decomposition of surface-bound CH2CHCHCH2 to surface-bound CH2CHCCH2 and hydrogen adatom on Ru(10-15); rev-vdW-DF2 (remark: this method missed its lab check); activation barrier relative to the adsorbed reactant: 0.91 eV; transition-state energy relative to the gas-phase reactant: -2.26 eV
the reaction RhCl(PF3)* → Rh(PF3)* + Cl* on Rh(111); rev-vdW-DF2 (remark: this method missed its lab check); activation barrier relative to the adsorbed reactant: 0.38 eV